Ca1 Ge3 Ir1 [I4mm] by DFT-PBEsol → bulk modulus B0 99 GPa
As1 F1 O3 S1 [P2_1/m] by DFT-PBEsol → electron band mass 1.04 mₑ
ScAlO3 [R-3] by DFT-r2SCAN → electron band mass 2.66 mₑ
ordered HgSe0.4Te0.6 [R3m] by DFT-r2SCAN → mass density 7.750 g/cm³, average nearest-neighbor distance ⟨dNN⟩ 2.755 Å, cell parameter a 4.543 Å, unit-cell parameter c 55.52 Å, mean Hg-site bond distance (CN = 4) 2.782 Å
CuBTeSe [Cc] by TASK → hole effective mass (harmonic mean over directions) 0.247 mₑ
In3Te4 [R-3m] by HISS → calculated bandgap energy 0.00 eV
D022 niobium trialuminide, -2.4% biaxial strain in the (110) plane by DFT-PBEsol → V/N 15.0 Å³/atom
Cd1 Cu6 Si1 [P-6m2] by r2SCAN+rVV10 → density of states within about 0.2 eV of the Fermi energy 0.298 states/eV per atom